Calculated properties

Crystal; System; Method; Remark; Result
the reaction cyclo[CH2CH2CH2CH2CH2CH2CH2CH2]* → cyclo[CH2CH2CH2CH2CH2CH2CH2CH]* + H* on Rh(100); -; optB88-vdW//rev-vdW-DF2; not checked against measurements; reaction energy (each species adsorbed separately) 0.07 eV
otherwise H-covered Si(110); reaction I* + H* → HI(g) (recombinative desorption) at two bonded surface atoms (Si-I and Ge-H), 1.25 nm² cell; HSE06-D3(BJ)//r²SCAN+rVV10 with a CCSD(T) cluster correction; not checked against measurements; "reaction energy (to the separated products) 2.84 eV; reaction energy (to the adsorbed products, before desorption) 2.64 eV; desorption energy of the gaseous product 0.20 eV"
Zn2SiO4 (amorphous); reaction Zn-O + HCl → Zn-Cl + H-O of one molecule with one Zn-O bond, one Zn–O bond (3.36 Å, chosen for a low saddle-point energy), Zn under attack 3-fold coordinated by O, leaving O shared by 1 Si and 2 Zn at 64°, 113° and 139° to the bond; r²SCAN on r²SCAN+rVV10 geometries; "the same calculation in r2SCAN+rVV10 missed its lab check on reaction energies; a learned potential made the glass; other bonds change too; the search is unsure in glasses with a metal; the molecule falls apart with no barrier; the attacked bond doesn't fully break; counted from a lower form of the glass"; reaction energy (from the free gas and the empty glass, negative if favourable) -1.66 eV
CaMgSi2O6 (amorphous); reaction Ca-O + NH3 → Ca-NH2 + H-O of one molecule with one Ca-O bond, at a representative 2.41 Å Ca–O bond, with the attacked Ca coordinated by 7 O, and the leaving O by 1 Si and 3 Ca at 98°, 101° and 161° to that bond; r²SCAN on r²SCAN+rVV10 geometries; "the same calculation in r2SCAN+rVV10 missed its lab check on reaction energies; a learned potential made the glass; other bonds change too; the search is unsure in glasses with a metal; the attacked bond doesn't fully break; includes a lasting rearrangement of the glass"; reaction energy (from the free gas and the empty glass, negative if favourable) 1.63 eV
the reaction CH3CHCH3* → CH3CHCH2* + H* on Si/Ti-terminated Ti5Si3(0001); -; rev-vdW-DF2; "not checked against measurements; the program warned about an electronic state"; reaction energy (each species adsorbed separately) -0.80 eV
reaction SiHCl3* → SiCl3* + H* on Ru/Si-terminated CsCl-type RuSi(110) precovered with 14.4 Si per nm²; cell cross-section 0.97 nm^2; optB88-vdW//rev-vdW-DF2; "not checked against measurements; the surface itself rearranges"; reaction energy (each species adsorbed separately) -0.66 eV
hydrogenated amorphous silicon carbide (SiC:H) with 42% H (modelled as Si40C44H60); reaction Si-Si + CH3OH → Si-OCH3 + H-Si of one molecule with one Si-Si bond, at one 2.38 Å bond picked as typical, with the attacked Si bonded to 3 C and 1 Si, and the leaving Si to 3 C and 1 Si at angles of 97°, 109° and 115° to the bond; PBE0-D3(BJ) on r²SCAN+rVV10 geometries; "the same calculation in r2SCAN+rVV10 missed its lab check on reaction energies; the glass is a bond-switching model; other bonds change too"; reaction energy (from the free gas and the empty glass, negative if favourable) 0.90 eV
the reaction MoF6* + Si* → MoF5* + SiF* on Mo/Si-terminated tetragonal MoSi2(110); -; optB88-vdW//rev-vdW-DF2; this method puts whole depositions too far uphill; reaction energy (each species adsorbed separately) -1.77 eV
the reaction SiI3N(C(CH3)(NCH(CH3)2))(CH(CH3)2)* → SiI2N(C(CH3)(NCH(CH3)2))(CH(CH3)2)* + I* on Ni/Si-terminated NiSi(010) (axes b < a < c); -; rev-vdW-DF2; "not checked against measurements; the surface itself rearranges; a lower, chelated state may have been missed"; reaction energy (each species adsorbed separately) -2.28 eV
reaction Cu(CH3C(O)CHC(CH2)O)(P(CH3)3)* → Cu(P(CH3)3)* + CH3C(O)CHC(CH2)O* on Al/Cu-terminated θ-CuAl2(101); -; optB88-vdW//rev-vdW-DF2; this method puts whole depositions too far uphill; reaction energy (each species adsorbed separately) -0.74 eV
*Mo(OH)Cl4 + *H → *MoCl4 + *H2O over Mo/N-terminated β-phase Mo2N(001); -; RPBE//rev-vdW-DF2; this method puts whole depositions too far uphill; reaction energy (each species adsorbed separately) 0.36 eV
LaAlO3 (amorphous); reaction Al-O + H2S → Al-SH + H-O of one molecule with one Al-O bond, at one 1.8 Å bond picked for a low transition state and for a low product, with the attacked Al bonded to 4 O, and the leaving O to 1 Al and 2 La at angles of 105° and 107° to the bond; rev-vdW-DF2 on r²SCAN+rVV10 geometries; "the same calculation in r2SCAN+rVV10 missed its lab check on reaction energies; a learned potential made the glass; other bonds change too; the search is unsure in glasses with a metal; the molecule falls apart with no barrier; the attacked bond doesn't fully break; includes a lasting rearrangement of the glass"; reaction energy (from the free gas and the empty glass, negative if favourable) 0.21 eV
CH3CH(CH3)NCHCH_ads → CH3C(CH3)NCHCH_ads + H_ads on aluminum-terminated NiAl(100); -; optB88-vdW//rev-vdW-DF2; not checked against measurements; reaction energy (each species adsorbed separately) 0.24 eV
the reaction ZrHCpCl2* → ZrCpCl2* + H* on Al-terminated D023-ZrAl3(110); -; RPBE//rev-vdW-DF2; this method puts whole depositions too far uphill; reaction energy (each species adsorbed separately) 0.13 eV
hydroxylated rutile SnO2(110), with 4.7 terminal OH and 4.7 bridging OH per nm²; "reaction O-H* + O-Sn(OH)3* → (O)2Sn(OH)2* + H2O (condensation; following O-H* + SnCl4 → O-SnCl3* + HCl and then O-SnCl3* + H2O → O-SnCl2(OH)* + HCl and then O-SnCl2(OH)* + H2O → O-SnCl(OH)2* + HCl and then O-SnCl(OH)2* + H2O → O-Sn(OH)3* + HCl; the grafted Sn is bonded to one O and one OH of the surface), 1.29 nm² cell"; r²SCAN+rVV10; "not checked against measurements; sensitive to the slab's thickness"; "reaction energy (to the separated products) 1.36 eV; reaction energy (to the separated products, at the best site found) 1.09 eV; reaction energy (to the adsorbed products, before desorption) 0.08 eV; desorption energy of the gaseous product 1.28 eV"
Zr2Al2O7 (amorphous); reaction Zr-O + HCl → Zr-Cl + H-O of one molecule with one Zr-O bond, at a representative 2.18 Å Zr–O bond, with the attacked Zr coordinated by 7 O, and the leaving O by 1 Al and 3 Zr at 99°, 99° and 131° to that bond; rev-vdW-DF2 on r²SCAN+rVV10 geometries; "the same calculation in r2SCAN+rVV10 missed its lab check on reaction energies; a learned potential made the glass; other bonds change too; the search is unsure in glasses with a metal; the molecule falls apart with no barrier; the attacked bond doesn't fully break; includes a lasting rearrangement of the glass"; reaction energy (from the free gas and the empty glass, negative if favourable) 2.26 eV
dissociation of adsorbed HfNBr into adsorbed HfBr and N on Hf/N-terminated HfN(100); -; optB88-vdW//rev-vdW-DF2; this method puts whole depositions too far uphill; reaction energy (each species adsorbed separately) 2.83 eV
otherwise adsorbate-free InN(10-10) surface; "reaction OH* + H* → O* + H2(g) (elimination from an adsorbed fragment; the group's H leaves with the other site's H) at two bonded surface atoms (In-OH and N-H), periodic surface cell, 1.61 nm²"; rev-vdW-DF2//r²SCAN+rVV10; "not checked against measurements; its electronic state is in doubt; the path's product lies well above the lowest; the surface rearranged as it relaxed"; "reaction energy (to the adsorbed products, before desorption) 4.58 eV; desorption energy of the gaseous product 0.08 eV"
Ge(111) capped by a monolayer of F, one on each topmost Ge; "etch step (*Ge)2GeF2 + Br2(g) → (*Ge)GeBrF2 + *GeBr (Br2 breaking the Ge-Ge back bond; once the site has reacted with 1 F2), 1.25 nm^2 surface supercell"; rev-vdW-DF2//r²SCAN+rVV10; "not checked against measurements; an adsorbed atom starts beneath the surface; other bonds change too"; reaction energy (from the separated reactants to the product, at the best site found) -0.84 eV
the reaction CH3CH2OH* → CH2CH2OH* + H* on Ir(111) precovered with 1.9 hfac per nm²; 1.61 nm² cell, hfac: hexafluoroacetylacetonate; rev-vdW-DF2; not checked against measurements; reaction energy (each species adsorbed separately) 0.05 eV
the reaction Ta(CH3O)5(NH)* + H* → Ta(CH3O)4(NH)* + CH3OH* on N-terminated ε-TaN(10-11); -; r²SCAN+rVV10//rev-vdW-DF2; this method puts whole depositions too far uphill; reaction energy (each species adsorbed separately) 0.51 eV
amorphous GeSe2; reaction Se-Se + HCl → Se-Cl + H-Se of one molecule with one Se-Se bond, at one 2.4 Å bond picked for a low transition state, with the attacked Se bonded to 1 Ge and 1 Se, and the leaving Se to 1 Ge and 1 Se at an angle of 94° to the bond; PBE0-D3(BJ) on r²SCAN+rVV10 geometries; "the same calculation in r2SCAN+rVV10 missed its lab check on reaction energies; a learned potential made the glass"; reaction energy (from the free gas and the empty glass, negative if favourable) 0.71 eV
reaction H2* → 2 H* on Si-terminated tetragonal WSi2(112) precovered with 12.1 Si per nm²; cell cross-section 1.24 nm^2; rev-vdW-DF2; "not checked against measurements; the surface itself rearranges"; reaction energy (each species adsorbed separately) -0.45 eV
CH3CH2CH2CH2(a) → CH3CH2CH2CH(a) + H(a) on CoSi2(110)-Co/Si; -; r²SCAN+rVV10//rev-vdW-DF2; not checked against measurements; reaction energy (each species adsorbed separately) -0.14 eV
hydroxylated wurtzite ZnO(0001) with 5.6 bridging OH/nm²; "reaction O-H* + O-Zn(OH)* → (O)2Zn* + H2O (condensation; following O-H* + ZnMe2 → O-ZnMe* + CH4 and then O-ZnMe* + H2O → O-Zn(OH)* + CH4; the grafted Zn is bonded to one O and one OH of the surface), periodic surface cell, 1.08 nm²"; RPBE//r²SCAN+rVV10; "not checked against measurements; may be largely strain; the polar slab has an unscreened field"; "reaction energy (to the separated products) 1.54 eV; reaction energy (to the adsorbed products, before desorption) 0.97 eV; desorption energy of the gaseous product 0.57 eV"
cyclo[CH2CH2CH2CH2CH]* → cyclo[CH2CH2CH2CHCH]* + H* step on C54-TiSi2(131) (Si/Ti termination, axes a < b < c); -; RPBE//rev-vdW-DF2; not checked against measurements; reaction energy (each species adsorbed separately) 0.24 eV
reaction Ni(Me-amd)* + H* → Ni* + HMe-amd* on Al-terminated Ni2Al3(10-11); HMe-amd: N,N'-dimethylacetamidine, Me-amd: N,N'-dimethylacetamidinate; RPBE//rev-vdW-DF2; this method puts whole depositions too far uphill; reaction energy (each species adsorbed separately) 0.43 eV
reaction Ru(hfac)2(CO)2* → Ru(hfac)(CO)2* + hfac* on Ru(0001); hfac: hexafluoroacetylacetonate; r²SCAN+rVV10//rev-vdW-DF2; this method puts whole depositions too far uphill; reaction energy (each species adsorbed separately) -1.71 eV
MoF5 + SiCl3 → MoF4 + SiCl3F reaction with all species adsorbed on Si-terminated Mo5Si3(110); -; RPBE//rev-vdW-DF2; this method puts whole depositions too far uphill; reaction energy (each species adsorbed separately) -0.17 eV
HCOOH(ads) → HCO(ads) + OH(ads) on Mo(110) at an acac precoverage of 2.3 nm⁻²; 1.75 nm² cell, acac: acetylacetonate; rev-vdW-DF2; "not checked against measurements; the layer rearranges into a higher form than its reference, and a lower one may exist; the layer rearranges into a lower form than its reference; the layer has a lower arrangement that the search missed"; reaction energy (each species adsorbed separately) -1.45 eV
α-cristobalite SiO2(101) with 4.9 single silanols per nm²; "reaction O-Mn(C5H5)* + N2H4 → O-Mn(NHNH2)* + CpH (co-reactant's ligand exchange; following O-H* + MnCp2 → O-Mn(C5H5)* + CpH; the grafted Mn is bonded to one O and one OH of the surface), 1.63 nm² cell"; rev-vdW-DF2//r²SCAN+rVV10; "not checked against measurements; other bonds change too; the reference surface isn't in its lowest form"; "reaction energy (from the separated reactants to the separated products) 0.29 eV; reaction energy (from the separated reactants to the adsorbed products, before desorption) -0.58 eV; desorption energy of the gaseous product 0.87 eV"
the reaction SiF4* → SiF3* + F* on Si-terminated Mo3Si(110) precovered with 14.8 Si per nm²; 1.35 nm² cell; RPBE//rev-vdW-DF2; "not checked against measurements; the surface itself rearranges; the layer rearranges into a higher form than its reference, and a lower one may exist; an adsorbed state may be short-lived; the layer has a lower arrangement that the search missed"; reaction energy (each species adsorbed separately) -0.38 eV